{"formula": "4H-silicon carbide", "case": "Be-for-Si substitution complexed with a P-for-Si substitution (Be_Si–P_Si), 4H polytype, charge 0, C1 symmetry, atom: the defect's P, with 4 C as neighbours", "xc": "r2SCAN", "Einstein frequency along the stiffest axis (all other atoms fixed) [cm⁻¹]": 534, "single-atom vibrational frequency along the axis of intermediate stiffness with all other atoms frozen [cm⁻¹]": 514, "Einstein-oscillator wavenumber ν̃_E for one atom vibrating along its axis of smallest force constant in an otherwise rigid lattice [cm⁻¹]": 496}